DFT results

The etch step (*O)3Si(OH) + HF(g) → (*O)3SiF + H2O(g) (HF replacing OH) on α-quartz SiO2(10-10) with 7.6 vicinal silanols per nm² (periodic slab with a lateral area of 1.31 nm²) was studied in r²SCAN+rVV10 (remark: not checked against measurements), where its reactant adsorption energy (negative if bound) equals -0.68 eV, its net energy change from isolated reactants to isolated products equals 0.03 eV, its energy of the adsorbed products relative to the separated reactants equals -0.82 eV and its desorption energy of the gas-phase product equals 0.85 eV.
Within RPBE//r²SCAN+rVV10, the reaction SbCl3(g) → SbCl2* + Cl* (dissociative adsorption) at the two atoms of one dimer (bare Si and bare Si) on Cl-terminated Si(001)-(2×1) except at the reaction site (2.36 nm² slab cell) (remark: not checked against measurements) is found to have an adsorption energy before reaction (negative if bound) of 0.33 eV and a ΔE_rxn from the separated reactants to the product of -0.97 eV.